At the r²SCAN level, the (100) tetragonal Y2Sb surface (P4/nmm) (thickness t = 4.4 Å) shows a theoretical band gap of 0.00 eV.
According to r2SCAN+D3(BJ)-ATM, the (110) tetragonal ZrTiPd surface (P4/mmm) (thickness t = 9.0 Å) has a theoretical band gap of 0.00 eV.
At the r²SCAN level, the point defect Cr_V in monoclinic calcium metavanadate (C2/m) (8.33% Cr substitution) shows a unit-cell parameter a of 10.15 angstrom, a length of lattice vector b of 3.643 angstrom, a length of lattice vector c of 7.097 angstrom, an average distance from the dopant site to its 5 nearest neighbors of 1.795 angstrom and a lattice volume change on a per-atom basis of 0.004 %.
At the vdW-DF2 level, the (101) surface of SrNi2Ge2 (I4/mmm) (3.8 Å film) (remark: doubtful) shows a D(E) averaged from about 0.2 eV below to about 0.2 eV above EF of 0.450 states/eV per atom.
According to r²SCAN, the point defect As_S (6-fold site) in orthorhombic RbKAu2S2 (Amm2) (substituted fraction x = 1/8) has a substitution energy E_sub of 1.62 eV.
According to HSE, a (110)-oriented film of Zr3NbPd2 (~10 Å thick ({110} of the parent cubic lattice)) has a D(E) averaged from about 0.2 eV below to about 0.2 eV above EF of 0.909 states/eV per atom.
According to HISS, a (010)-oriented film of Ru3Ga2Al (approximately 13 Å thick, {110} in cubic notation, with indium replacing the outermost gallium) has a WF of 4.53 eV.
At the rVV10 level, the point defect V_Sb⁰ (site 5 of 5) in trigonal BiSb5Se2Te7 (P3m1) (relative to the pure elements, supercell of 45 atoms) shows an E_f of 1.67 eV.
At the HSEsol level, a sheet of TaWS3Se (Cm) (2 layers) (remark: doubtful) shows a WF of 6.13 eV.
According to r²SCAN, Ba2InGaO5 (Ima2) (remark: doubtful) has a theoretical largest eigenvalue gap in the neighborhood of the Fermi level of 2.105 eV and a theoretical energy gap between occupied and unoccupied states of 2.105 eV.
At the r2SCAN+SOC level, Hf2NiZnN (P4/nmm) shows a D(E) averaged from about 0.2 eV below to about 0.2 eV above EF of 0.400 states/eV per atom.
At the HSE level, monoclinic Ta6FeRu (C2/m) shows a theoretical band gap of 0.00 eV.
According to HSE, the point defect Zr_Ti (site 1 of 2) in rhombohedral Ti4MoC5 (R-3m) (25% Zr substitution) has a D(E) averaged from about 0.4 eV below to about 0.4 eV above EF of 0.187 states/eV per atom.
According to r²SCAN, the (110) surface of ZrCuGa (F-43m) (8.4 Å film) has an average nearest-neighbor distance ⟨dNN⟩ of 2.513 angstrom, a height difference between the highest and lowest nuclei in the film of 6.326 angstrom and a minimum nearest-neighbour distance of 2.467 angstrom.
At the r²SCAN level, Mn3BeSe4 (P-43m) (remark: not the ground state) shows a formation energy per atom of -0.87 eV atom⁻¹.
According to HISS+SOC, a two-dimensional crystal of rhombohedral HfSeHBr (R3m) (2-layer) has a theoretical band gap of 1.79 eV.